{"compound": "LaCuGa", "space_group": "Imm2", "system": "fixed LaPdGa cell", "method": "DFT-r2SCAN", "intrinsic resistivity at 300 K [μΩ cm]": 67}
{"compound": "BaSrBi₂S₅", "space_group": "Cm", "method": "DFT-r2SCAN", "volume [Å³ per atom]": 30}
{"compound": "Ga₉NAs₈", "space_group": "P31m", "method": "PET-MAD-S 1.6+D3(BJ) (machine-learned potential)", "K_0 [GPa]": 73}
{"compound": "Pb6Se5Te", "space_group": "C2/m", "method": "PET-OMAD-S (machine-learned potential)", "lowest optical phonon frequency at Γ (imaginary shown as negative) [cm-1]": 29.48}
{"compound": "ZrO₂ (zirconia)", "space_group": "P4₂/nmc", "method": "PET-MAD-S 1.6+D3(BJ) (machine-learned potential)", "average lattice thermal conductivity at 300 K [W/m·K]": 4.812, "lattice thermal conductivity perpendicular to the c axis at 300 K [W/m·K]": 5.366, "κ_ph ∥ c at 300 K [W/m·K]": 3.703, "average lattice thermal conductivity of the isotopically pure crystal at 300 K [W/m·K]": 4.826, "measured": "thermal conductivity 2.5 W/(m K) (tetragonal, ceramic, 293 K, Y2O3-stabilised (Y-TZP)), thermal conductivity 2.3 W/(m K) (TZP ceramic)"}
{"compound": "TaRhCo", "space_group": "P6₃/mmc", "method": "MACE-MPA-0 (machine-learned potential)", "E_form [eV/atom]": -0.4}
{"compound": "Ga₃B₂As₄Sb", "space_group": "R3m", "method": "DFT-HSE06", "remark": "doubtful: it includes the strain energy of another functional's geometry", "E_form [eV/atom]": 0.0}
{"compound": "Pd₃In", "space_group": "Pm3̄m", "system": "under uniaxial strain of +1% in the [001] direction", "method": "mBEEF", "volume [Å³ per atom]": 16}
{"compound": "Sc₄S₃O₄", "space_group": "Amm2", "method": "SevenNet-0+D3(BJ) (machine-learned potential)", "lowest optical phonon frequency at Γ (imaginary shown as negative) [cm-1]": 72.58}
{"compound": "Hf6ZnAg5", "space_group": "Cmm2", "method": "N12", "N(E) within ~0.4 eV of E_F [states/eV per atom]": 0.497}
{"compound": "KIrS₂", "space_group": "P3̄m1", "method": "SevenNet-l3i5 (machine-learned potential)", "remark": "without LO-TO splitting", "ω_max(Γ) [cm-1]": 332}
{"compound": "Te₂P₂Se", "space_group": "R3̄m", "method": "PBEsol+D3", "elastic stiffness constant C33 [GPa]": 60.97, "elastic stiffness constant C44 [GPa]": 29.98, "Voigt-Reuss-Hill Poisson ratio ν_VRH": 0.233}
{"compound": "Hf₂AlN₃", "space_group": "Immm", "method": "DFT-r2SCAN", "volume [Å³ per atom]": 11}
{"compound": "ordered AlP₀.₅Sb₀.₅", "space_group": "R3m", "system": "external pressure of 4 GPa", "method": "DFT-PBEsol", "volume [Å³ per atom]": 23}
{"compound": "L12 PdCu3", "space_group": "Pm-3m", "system": "at 3 GPa", "method": "MEAM (force field)", "remark": "without LO-TO splitting", "ω_max(Γ) [cm-1]": 222}
{"compound": "K₂CdBr₃Cl", "space_group": "Cm", "method": "LAK", "remark": "doubtful: it includes the strain energy of another functional's geometry", "enthalpy of mixing ΔH_mix from the C2/m end members K₂CdBr₄ and K₂CdCl₄ [meV atom⁻¹]": 5.080}